DFT results

Within PBEsol ΔSCF on r2SCAN+rVV10 geometries, a surface Ga atom (bonded to 3 N, and to N of the adsorbate; level with the adsorbate-free surface's top heavy atom; Ga-N 1.92 to 1.96 Å, Ga-adsorbate N 1.96 Å) beside intact adsorbed Sn(NMe2)4 on bare GaN(10-10) (coverage 1.01 per nm²) (remark: its lab check passed, but had no case like this; its calibration, in a metal, may not carry over) is found to have a Ga 2p3/2 binding energy (referenced to the vacuum level of the adsorbate-free surface, calibrated to one measured line) of 1121.85 eV.